{"formula": "initially bare Mo(100), then modified (added F: 1.3 per nm²)", "case": "recoil ejection of MoF from the surface, kick along the outward normal to the group MoF as a whole with ligands that it shared with its neighbours, which has 9 Mo-Mo and 1 F-Mo bonds to the surface and whose Mo lies 1.69 Å below the highest atom, 0.79 nm² cell at 0 K, one trajectory after a recoil of 7.926 eV", "xc": "r2SCAN molecular dynamics", "pull-back force on MoF at 15.34 fs [eV/Å]": 3.87, "pull-back force on MoF at 31.83 fs [eV/Å]": 2.86, "pull-back force on MoF at 50.34 fs [eV/Å]": 2.23, "pull-back force on MoF at 73.02 fs [eV/Å]": 1.81, "pull-back force on MoF at 99.17 fs [eV/Å]": 1.43, "pull-back force on MoF at 127.81 fs [eV/Å]": 1.16}